DFT results

Q: What does PBE+D3(BJ) give for the V_{S}⁰ defect (site 6 of 7) in NbS7SeTa3 in P3m1 (supercell of 36 atoms)?
A: The mean outward shift of the defect site's first shell of neighbours is 0.231 Å and the largest shift of a host atom is 0.564 Å.

Task: estimate the GGA-PBEsol result for PdPtSi2 in P21/m.
Answer: volume 15 Å³/atom

Task: estimate the rev-vdW-DF2 result for a neutral Se-on-Ta antisite in WTaSe4 in P-6m2 (24-atom cell, from the pure elements).
Answer: formation energy 3.7 eV

Task: estimate the GGA-PBEsol result for MgCd2Zn3O6 in P31m.
Answer: bulk modulus 123 GPa

Task: estimate the EAM (force field) result for the (11-20) surface of AgPt in P-6m2 (4.2 Å thick film).
Answer: surface energy 2.0 J/m2

Task: estimate the GGA-PBEsol result for the V_{Si}⁰ defect (site 3 of 7) in CSi7 in Cm (supercell of 32 atoms).
Answer: density of states within about 0.4 eV of the Fermi level 0.200 states/eV per atom

Q: What does GGA-PBE give for AuCuIn in Cmcm?
A: The lattice constant a is 3.261 Å, the lattice constant b is 14.35 Å, the lattice constant c is 4.517 Å, the density is 11.80 g/cm³, the mean distance to the nearest neighbour is 2.765 Å and the shortest distance between two atoms is 2.755 Å.

Q: What does r2SCAN+D3(BJ) give for Ta substituting for Hf in HfNbS4 in P-3m1 (1 in 4) (remark: doubtful)?
A: The density of states within about 0.4 eV of the Fermi level is 0.416 states/eV per atom.

Task: estimate the GGA-PBEsol result for In substituting for Cd in wurtzite CdO in P63mc (under -1% of biaxial strain in the (0001) plane, 1 in 18) (remark: doubtful).
Answer: lattice constant c 5.787 Å

Task: estimate the r2SCAN+rVV10 result for a neutral Ta vacancy in TaWN2 in Pmm2 (32-atom cell).
Answer: density of states within about 0.4 eV of the Fermi level 0.259 states/eV per atom

Q: What does GGA-PBE give for the (010) surface of Si4TaTi in Amm2 (5.3 Å thick film)?
A: The surface energy is 1.9 J/m2.

Task: estimate the GGA-PBE result for AsBi6Cl2O8PSb2 in P1.
Answer: energy of mixing from Bi3SbPO4Cl and Bi3SbAsO4Cl in the Cm structure 0.747 meV/atom

Q: What does r²SCAN give for As substituting for P (next to 1 Al and 3 Ga) in In2Ga2AlP5 in Cm (1 in 15)?
A: The calculated widest gap near the Fermi level is 1.770 eV and the calculated gap between filled and empty levels is 1.770 eV.

Q: What does LDA give for the (100) surface of CaCoFeP2 in I-4m2 (5.7 Å thick film) (remark: doubtful)?
A: The work function is 4.1 eV.

Q: What does r²SCAN give for CaF2-type cobalt disilicide?
A: The density of states at the Fermi level is 0.321 states/eV per atom and the mean Fermi velocity is 7.951 10⁵ m/s.

Q: What does GGA-PBEsol give for Co2Fe in Cmcm?
A: The lattice constant a is 2.444 Å, the lattice constant b is 12.88 Å, the lattice constant c is 4.067 Å, the density is 9.015 g/cm³, the mean distance to the nearest neighbour is 2.440 Å and the shortest distance between two atoms is 2.438 Å.